First-principles data

r2SCAN with semicore states gives a Zn atom (bonded to 5 O at 1.95 to 2.34 Å) in a-InGaZnO (In:Ga:Zn = 3:1:1) (sample 6, generated by quenching, no defect introduced) (remark: such values missed their lab check; a learned potential made the glass) a ⁶⁷Zn NQCC (C_Q) of 22.9 MHz.
LDA + Kubo-Greenwood on PBEsol geometries gives C atoms randomly occupying interstitial sites in CoAl (space group Pm-3m) (11.8 defects per 100 lattice sites, initialized ferromagnetically, no phonons, orientationally averaged, Mott two-current model without spin mixing) (remark: not checked against measurements; spin mixing could raise it; a cell changed shape, which a film might not allow; not fully relaxed) a residual resistivity ρ0 of 158 μΩ cm and a ratio of residual resistivity ρ0 to defect content of 13 μΩ cm per % of sites.
DFT (PBEsol) gives the band of the O-H stretch of weakly hydrogen-bonded OH bonded to Si (the lower in wavenumber of 2 such; one mode per cell) at the reacting site before the step O-SiMe3* + AlMe3 → O-AlMe2* + SiMe4 (earlier: SiMe3(NMe2) binds at O-H and loses NMe2 as HNMe2) on α-cristobalite SiO2(101) with 4.9 single silanols per nm² (1.6 nm² cell) (remark: not checked against measurements) a surface-normal component of the infrared intensity per cell of 11 km/mol.
harmonic transition-state theory on rev-vdW-DF2 predicts that the elementary step RhCl(PF3)2* → Rh(PF3)2* + Cl* on O-covered Rh(111) with 10.2 preadsorbed O atoms per nm² (periodic surface cell of 1.57 square nanometres) (remark: this method missed its lab check on clean surfaces' barriers; the barrier may be too high, as the path starts above the reactants' lowest state; may be too fast, as any rise to the separated fragments isn't counted) has a log10(kf/s⁻¹) at 200 °C of 4.6, a log10(kf/s⁻¹) at 300 °C of 6.1, a log10(kf/s⁻¹) at 400 °C of 7.1 and a log10 γ (reaction probability per gas-phase collision with the surface, no blocking by the layer, 300 °C) of 0.0.
DD-PBE0 on HSE06 geometries predicts that substitutional Co on the Al site in α-Al2O3 (space group R-3c) (charge +1, spin 1/2, about C3 symmetry, nucleus: Al with 6 O at 1.84 to 2.04 Å, 3.57 Å from the atom with the most spin, mean of 3 alike) has a quadrupole coupling constant CQ(²⁷Al) of 3.50 MHz and a N↑ − N↓ in the atom's Voronoi cell of 0.001 electrons.
DFT (r2SCAN) predicts that nickel substituted for molybdenum at the (112)[1-10] symmetrical tilt grain boundary in C11b-structured MoSi2 (replacing Mo at the most open boundary site, coverage of one solute atom per 0.82 nm²) (remark: not checked against measurements) has an energy change on moving the solute from a substitutional site in bulk MoSi2 to the segregation site of 0.06 eV.
optB88-vdW//rev-vdW-DF2 predicts that Al(CH2CHCH2)(CH3)2* dissociation to Al(CH2CHCH2)(CH3)* + CH3* on NiAl(100)-Al (remark: the same calculation in rev-vdW-DF2 missed its lab check) has a transition-state energy relative to the adsorbed reactant of 0.36 eV and an ETS − E(gas-phase reactant) of -2.38 eV.
transition-state theory with Eckart tunneling on ωB97M-V//ωB97X-D3(BJ) gives the gas-phase ligand exchange MoH2(EtCp)2 + SiH2Cl2 → MoH(EtCp)2Cl + SiH3Cl (remark: not checked against measurements) a log₁₀ of the rate coefficient in cm³ molecule⁻¹ s⁻¹ at 100 °C in the high-pressure limit of -32.5, a log₁₀ of the rate coefficient in cm³ molecule⁻¹ s⁻¹ at 200 °C in the high-pressure limit of -28.9, a log₁₀ of the rate coefficient in cm³ molecule⁻¹ s⁻¹ at 300 °C in the high-pressure limit of -26.6 and a log₁₀ of the rate coefficient in cm³ molecule⁻¹ s⁻¹ at 400 °C in the high-pressure limit of -25.0.
hybrid DFT (HSE06) predicts that substitutional Zn on the Ga site adjacent to substitutional C on the O site in beta-Ga2O3 (charge 0, spin 1/2, on the Ga site with 4 O at a mean 1.84 Å and the O site with 3 Ga at a mean 1.87 Å, about C1 symmetry, nucleus: Ga with 3 O at 1.84 to 1.88 Å and 1 C at 1.99 Å, 1.99 Å from the atom with the most spin) (remark: the isotropic part lacks core polarization) has an isotropic hyperfine parameter a(⁶⁹Ga) of -16.0 MHz and a dipolar hyperfine coupling T(⁶⁹Ga) (A∥ = A_iso + 2T) of 11.8 MHz.
DFT (r2SCAN) predicts that an In atom (bonded to 5 O; 3.25 Å from the defect) at interstitial H (charge +1; as a hydroxyl; nearest metals Ga at 2.5 Å, Zn at 2.6 Å, In at 3.0 Å, Zn at 3.0 Å and Zn at 3.1 Å) in a-InGaZnO (In:Ga:Zn = 1:3:6) (remark: not checked against measurements; a learned potential made the glass; without the cell's charged background, about 0.2 eV higher per unit of positive charge; with the core hole its sign may differ) has an initial-state ΔBE(In 1s) vs. the In mean in the defect-free film of 0.23 eV and an In 1s BE shift (initial state only, same atom, defective minus pristine) of 0.07 eV.
ωB97X-D3(BJ) predicts that the product complex of the gas-phase oxygen transfer IrCl3 + N2O → IrOCl3 + N2 (S = 1) has a molar entropy at 298 K and 1 bar referenced to the isolated reactants of -83.4 J/(mol K), a length of the shorter additional bond between the reactants (Cl-O) of 3.53 angstrom, a Mayer BO (Cl-O, shorter additional reactant–reactant bond) of 0.14, a Cl···O separation in the longer of the additional bonds joining the reactants of 3.54 angstrom, a Cl–O Mayer bond order (longer extra bond linking the reactants) of 0.14 and an overall charge on the first reactant's atoms by Hirshfeld (stockholder) partitioning of 0.19 e.
RPBE//r2SCAN+rVV10 gives the ligand transfer O* + SOBr2 → O-SOBr* + Br*, which hands Br to a top Zn atom (originally bonded to 3 O) on bare wz-ZnO(10-10) (in-plane supercell area: 1.34 nm2) (remark: not checked against measurements; a higher saddle may lie on the way; a lower path may exist; other bonds change too; the saddle covers only a later part of the step) an activation energy from the initial state of 0.05 eV and a saddle-point energy relative to the separated reactants of -1.81 eV.